HSE06 ΔSCF on r2SCAN+rVV10 geometries predicts that a Cl atom (bonded to Al; one of 2 alike) of intact adsorbed AlCl3 on fluorinated monoclinic HfO2(-111), with 18.3 F per nm² (coverage 0.76 per nm²) (remark: not checked against measurements; the surface is metastable, as it has a lower form; a bond of the surface opens) has a core-level Cl 2p3/2 binding-energy shift (relative to Cl bonded to Al in gaseous AlCl3) of -0.65 eV.
r2SCAN ΔSCF on r2SCAN+rVV10 geometries gives a Cl atom (in Cl2Ti; bonded to Ti, and to Rh of the surface; one of 2 alike) of the adsorbed product of the step TiCl3* → TiCl2* + Cl* (earlier: TiCl4 dissociates at its bond to Cl) on adsorbate-free Rh (111) facet (surface coverage 1.01 nm⁻²) (remark: not checked against measurements; the product may have lower forms) a core-level Cl 2p3/2 binding-energy shift (relative to Cl bonded to Ti in gaseous TiCl4, after adding the adsorbate-free surface's work function) of -2.44 eV, an initial-state part of the Cl 2p3/2 shift (relative to Cl bonded to Ti in gaseous TiCl4, after adding the adsorbate-free surface's work function) of -0.03 eV and a final-state (screening) part of the Cl 2p3/2 shift (relative to Cl bonded to Ti in gaseous TiCl4, after adding the adsorbate-free surface's work function) of -2.41 eV.
HSE06 ΔSCF on r2SCAN+rVV10 geometries predicts that a Cl atom (bonded to Ga of the surface; accepting 3 H bonds from O) of reacted SiMe3Cl (split into C3H9Si (on O) and Cl (on Ga)) on hydroxylated β-Ga2O3(010), with 5.8 terminal OH and 5.8 bridging OH per nm² (coverage 0.73 per nm²) (remark: not checked against measurements; other products may be lower) has a core-level Cl 2p3/2 binding-energy shift (relative to Cl bonded to Si in gaseous SiMe3Cl) of -1.90 eV.
r2SCAN ΔSCF on r2SCAN+rVV10 geometries gives a Cl atom (in ClCrO2; bonded to Cr) of the adsorbed product of the step O-H* + CrO2Cl2 → O-CrO2Cl* + HCl on α-cristobalite SiO2(101) with 4.9 single silanols per nm² (coverage 0.61 per nm²) (remark: not checked against measurements; the product may have lower forms; less sure, as electrons probably drifted into a level that the hole pulls down) a core-level Cl 2p3/2 binding-energy shift (relative to Cl bonded to Cr in gaseous CrO2Cl2) of -0.66 eV and a final-state (screening) part of the Cl 2p3/2 shift (relative to Cl bonded to Cr in gaseous CrO2Cl2) of -0.77 eV.
r2SCAN ΔSCF on r2SCAN+rVV10 geometries gives a Cl atom (bonded to Si of the surface) of reacted HCl (split into Cl (on Si) and H (on N)) on clean (10-10) surface of β-Si3N4 (surface coverage 0.76 nm⁻²) (remark: not checked against measurements; other products may be lower) a core-level Cl 2p3/2 binding-energy shift (relative to Cl bonded to H in gaseous HCl) of -1.94 eV, an initial-state part of the Cl 2p3/2 shift (relative to Cl bonded to H in gaseous HCl) of 0.22 eV and a final-state (screening) part of the Cl 2p3/2 shift (relative to Cl bonded to H in gaseous HCl) of -2.16 eV.
PBEsol ΔSCF on r2SCAN+rVV10 geometries gives a Cl atom (in Cl3Ti; bonded to Ti; accepting an H bond from O; one of 3 alike) of the adsorbed product of the step O-H* + TiCl4 → O-TiCl3* + HCl on Si0.5Ge0.5(100), with OH on each dimer's Si and H on its Ge, on alternate sides of the row (coverage 0.82 per nm²) (remark: not checked against measurements; one random arrangement of the alloy; the product may have lower forms; less sure, as electrons probably drifted into a level that the hole pulls down) a core-level Cl 2p3/2 binding-energy shift (relative to Cl bonded to Ti in gaseous TiCl4) of -2.23 eV.
HSE06 ΔSCF on r2SCAN+rVV10 geometries gives a Cl atom (bonded to Si; accepting an H bond from O) of intact adsorbed SiH2Cl2 on hydroxylated wurtzite ZnO(0001) (5.6 bridging OH/nm²) (surface coverage 0.92 nm⁻²) (remark: not checked against measurements; the slab has an unscreened polarization field; at best metastable, as a reacted form is lower; a bond of the surface opens) a core-level Cl 2p3/2 binding-energy shift (relative to Cl bonded to Si in gaseous SiH2Cl2) of -4.97 eV.
r2SCAN ΔSCF on r2SCAN+rVV10 geometries predicts that a Cl atom (bonded to Zr; accepting an H bond from O; one of 4 alike) of intact adsorbed ZrCl4 on AlN(0001), with OH on three in four of the top Al atoms and H2O on the rest (coverage 1.00 per nm²) (remark: not checked against measurements; the slab has an unscreened polarization field; the surface is metastable, as it has a lower form; partly dissociated, with a bond stretched by over 18%; a bond of the surface opens) has a core-level Cl 2p3/2 binding-energy shift (relative to Cl bonded to Zr in gaseous ZrCl4) of -3.27 eV, an initial-state part of the Cl 2p3/2 shift (relative to Cl bonded to Zr in gaseous ZrCl4) of -2.23 eV and a final-state (screening) part of the Cl 2p3/2 shift (relative to Cl bonded to Zr in gaseous ZrCl4) of -1.04 eV.
r2SCAN ΔSCF on r2SCAN+rVV10 geometries gives a Cl atom (bonded to W, and to Ru of the surface) of intact adsorbed WOCl4 on Ru(0001) surface with a 1/4 ML p(2×2) oxygen adlayer in hcp hollow sites (surface coverage 0.99 nm⁻²) (remark: not checked against measurements; at best metastable, as a reacted form is lower) a core-level Cl 2p3/2 binding-energy shift (relative to Cl bonded to W in gaseous WOCl4, after adding the adsorbate-free surface's work function) of -2.71 eV, an initial-state part of the Cl 2p3/2 shift (relative to Cl bonded to W in gaseous WOCl4, after adding the adsorbate-free surface's work function) of -0.34 eV and a final-state (screening) part of the Cl 2p3/2 shift (relative to Cl bonded to W in gaseous WOCl4, after adding the adsorbate-free surface's work function) of -2.37 eV.
RPBE ΔSCF on r2SCAN+rVV10 geometries predicts that a Cl atom (in CH3Cl2Si; bonded to Si, and to Ti of the surface; one of 2 alike) of reacted SiMeCl3 (split into CH3Cl2Si (on Ti) and Cl (on Ti)) on clean (100)-oriented TiN surface (surface coverage 0.86 nm⁻²) (remark: not checked against measurements; other products may be lower) has a core-level Cl 2p3/2 binding-energy shift (relative to Cl bonded to Si in gaseous SiMeCl3, after adding the adsorbate-free surface's work function) of -3.82 eV.
r2SCAN ΔSCF on r2SCAN+rVV10 geometries predicts that a Cl atom (in ClOW; bonded to W, and to W of the surface) of reacted WOCl4 (split into ClOW (on W) and 3 × Cl (on W)) on adsorbate-free W (110) facet (surface coverage 0.88 nm⁻²) (remark: not checked against measurements; other products may be lower) has a core-level Cl 2p3/2 binding-energy shift (relative to Cl bonded to W in gaseous WOCl4, after adding the adsorbate-free surface's work function) of -2.09 eV, an initial-state part of the Cl 2p3/2 shift (relative to Cl bonded to W in gaseous WOCl4, after adding the adsorbate-free surface's work function) of 0.22 eV and a final-state (screening) part of the Cl 2p3/2 shift (relative to Cl bonded to W in gaseous WOCl4, after adding the adsorbate-free surface's work function) of -2.31 eV.
HSE06 ΔSCF on r2SCAN+rVV10 geometries predicts that a Cl atom (bonded to Ta, and to Mg of the surface; one of 4 alike) of intact adsorbed TaCl5 on clean (100)-oriented MgO surface (surface coverage 0.71 nm⁻²) (remark: not checked against measurements; a bond of the surface opens) has a core-level Cl 2p3/2 binding-energy shift (relative to Cl bonded to Ta in gaseous TaCl5, a mean over 5 such atoms) of -2.40 eV.